DFT results

Compound & Space group & Theory & Threshold energy for direct absorption of 1 per micrometer [eV] & Calculated blueshift of the absorption onset from the bandgap [eV] & Threshold energy for direct absorption of 10 per micrometer [eV] & α_dir(589 nm) [per μm] & Ideal PCE at 0.5 μm absorber thickness (direct transitions only) [%] \\
\hline
Cs₃F₈Re & P6₃mc & r2SCAN shifted to the HSE06 gap & 5.20 & 1.50 & 7.36 & 0.00 & 0.0 \\
C₉H₁₄N₄O₄ & P2₁ & r2SCAN+rVV10 shifted to the HSE06 gap & 4.66 & 0.04 & 4.81 & 0.00 & 0.0 \\